First-principles data

monoclinic HfO2, (Sc_{Hf}–N_{O}) defect complex, charge -1, spin 1/2, on the O site with 4 Hf at a mean 2.20 Å, about C1 symmetry, nucleus: O with 4 Hf at 2.12 to 2.29 Å, 2.61 Å from the atom with the most spin
functional: r2SCAN on HSE06 geometries
remark: this charge is never the stable one; the sign means little, as η is near 1
¹⁷O CQ: -0.72 MHz

5-layer stack of InSe in AbbA CaaC BccB CaaC AbbA stacking, registry given bottom first, anions in caps
functional: rev-vdW-DF2 with spin-orbit coupling
remark: not checked against measurements
valence band maximum with respect to the top-side vacuum level, at 0.12 of the Γ→K distance: -5.563 eV
fraction of the VBM probability density in layer 1 from the bottom: 11 %
fraction of the VBM probability density in layer 2 from the bottom: 24 %
fraction of the VBM probability density in layer 3 from the bottom: 30 %
fraction of the VBM probability density in layer 4 from the bottom: 24 %
fraction of the VBM probability density in layer 5 from the bottom: 11 %

dissociation of adsorbed AlH(CH3)2 into adsorbed AlH(CH3) and CH3 on Al/Ni-terminated NiAl(110) with 1.2 1,4-diisopropyl-1,4-diazabutadiene (iPr-dad) per nm² already adsorbed, 1.64 nm² cell, iPr-dad: 1,4-diisopropyl-1,4-diazabutadiene
functional: rev-vdW-DF2
remark: this method puts whole depositions too far uphill
reaction energy for separately adsorbed reactants and products: 0.36 eV

atomic Si adsorbed on Si-terminated Mo3Si(110) precovered with 8.9 C per nm², lateral cell area: 1.35 nm²
functional: r2SCAN+rVV10//rev-vdW-DF2
remark: the same calculation in rev-vdW-DF2 missed its lab check on clean surfaces; the surface itself rearranges; the layer rearranges into a higher form than its reference, and a lower one may exist; an adsorbed atom has sunk below the surface; an adsorbed state may be short-lived; may include a further rebuilding of the surface
ΔE_form (ref. SiH4(g) and H2(g)): 0.34 eV
shift in adsorption energy vs. the clean surface (positive if weaker): 0.86 eV

inward diffusion of B at the Mo/Si-terminated tetragonal MoSi2(110) surface, 1.9 B atoms/nm², from its most stable site on the surface to that up to 2.15 Å deep
functional: RPBE on rescaled rev-vdW-DF2 geometries
remark: not checked against measurements; the highest saddle may be that of a move along the surface; the saddle leads to a state with a displaced host atom
zero-point-exclusive overall barrier height: 0.24 eV

a-In-Zn-O (cation ratio In:Zn = 1:1), In atom (bonded to 6 O at 2.10 to 2.28 Å), no defects, quench #6
functional: r2SCAN with semicore states
remark: such values missed their lab check, which had only other elements; a learned potential made the glass
¹¹⁵In quadrupolar coupling constant C_Q: 149 MHz

Al0.67Sc0.33N (wurtzite), Ca content 2.08% and Ti content 2.08% of cation sites, zero stress, one Al30Sc16TiCaN48 SQS supercell, coherent switching path through the planar layered-hexagonal structure
functional: DFT (PBEsol)
remark: not checked against measurements
ferroelectric switching barrier: 50.0 meV per formula unit
energy difference between the reversed and initial states at fixed dopant positions: 9.3 meV per formula unit
ferroelectric polarization Ps along c, half of the total reversal 2P_s: 105.6 μC cm⁻²

aqueous oxidation of the Si-Si bond of SiH2-SiH2 in the ring SiH2(SiH2)4 (a cluster model of amorphous silicon) by H2O2, extra explicit H2O: 3, etchant: 1 mol/L, reaction type: multistep oxidation
functional: PBE0-D3(BJ)/SMD//B3LYP-D4
remark: this method missed its lab check
ΔG(separated reactants → reactant complex) at 25 °C: 32.2 kJ/mol
Gibbs energy of the addition intermediate at 25 °C measured from the isolated reactants: 94.1 kJ/mol
Gibbs energy at 25 °C of the second activated complex (formation of Si–O, scission of Si–Si and O–O, transfer of hydrogen) taking the separated reactants as zero: 117.3 kJ/mol
Gibbs free energy of the product complex relative to the separated reactants at 25 °C: -442.4 kJ/mol